Computed values

tungsten diboride (space group Pmmn) / HSE06 / N(E) within ~0.2 eV of EF: 0.121 states/eV per atom
Ta₂W₂Nb (space group C2/m) / HSE06 / N(E) within ~0.2 eV of EF: 0.744 states/eV per atom
copper germanium telluride (space group Imm2), uniaxially strained by -2.25% along [001] / optB86b-vdW / N(E) within ~0.2 eV of EF: 0.187 states/eV per atom
Pd₃Au (space group I4/mmm), under an applied pressure of 8 GPa / PBEsol / N(E) within ~0.2 eV of EF: 1.524 states/eV per atom / average Fermi velocity: 2.564 10⁵ m/s
Pd2AuIn4 (space group C2/m), +1.5% shear strain between [010] and [001] / HSE06 / N(E) within ~0.2 eV of EF: 0.344 states/eV per atom / total energy per atom referenced to zero strain: 0.621 meV atom⁻¹ / τ_shear: 0.569 GPa
V₂CGe (space group R3m) / LDA (VWN) / N(E) within ~0.2 eV of EF: 0.674 states/eV per atom / average Fermi velocity: 3.018 10⁵ m/s
Sc₃Ni₂Zn (space group P4/mmm), +1.2% biaxial strain parallel to (100) / r²SCAN / N(E) within ~0.2 eV of EF: 0.625 states/eV per atom / total energy per atom referenced to zero strain: 2.538 meV atom⁻¹ / half-trace of the in-plane stress tensor (compression negative): 1.903 GPa
HfTiPd (space group P4/nmm) / r²SCAN / N(E) within ~0.2 eV of EF: 0.638 states/eV per atom
Al₂B₃As₃Sb₂ (space group Imm2), under an applied pressure of 16 GPa / optB88-vdW (remark: doubtful: the result may owe much to the strain of another method's geometry) / N(E) within ~0.2 eV of EF: 0.194 states/eV per atom
Nb7Au (space group P4/mmm) / r²SCAN+SOC / N(E) within ~0.2 eV of EF: 0.847 states/eV per atom
Mo₂IrRh (space group P4/mmm), +2.4% biaxial strain parallel to (001) / HSE06 / N(E) within ~0.2 eV of EF: 0.401 states/eV per atom / average Fermi velocity: 8.448 10⁵ m/s / total energy per atom referenced to zero strain: 30.39 meV atom⁻¹ / half-trace of the in-plane stress tensor (compression negative): 13.57 GPa
CaLa2Ir (space group R3m), at 4 GPa / AM05 / N(E) within ~0.2 eV of EF: 1.119 states/eV per atom / average Fermi velocity: 2.706 10⁵ m/s
Pd₃Si₂ (space group R-3m) / PBEsol / N(E) within ~0.2 eV of EF: 0.469 states/eV per atom / Voigt–Reuss–Hill shear modulus: 50.18 GPa / Young's modulus (Voigt–Reuss–Hill average): 137.2 GPa / elastic stiffness c11: 211.4 GPa / elastic stiffness c12: 140.7 GPa / elastic stiffness c13: 129.1 GPa
CuPdP (space group F-43m) / rMS-RPBEl / N(E) within ~0.2 eV of EF: 0.488 states/eV per atom / average Fermi velocity: 7.895 10⁵ m/s
BaLaCd₂Zn₂ (space group P-3m1) / r²SCAN / N(E) within ~0.2 eV of EF: 0.862 states/eV per atom / ħω_p (directional average): 3.437 eV / unscreened plasma energy in the basal plane: 4.028 eV / unscreened plasma frequency along c: 1.729 eV / orientation-averaged ρλ product: 17.20 10⁻¹⁶ Ω m² / basal-plane ρλ: 13.32 10⁻¹⁶ Ω m²
Mg₂AuN (space group R3m) / LAK / N(E) within ~0.2 eV of EF: 0.134 states/eV per atom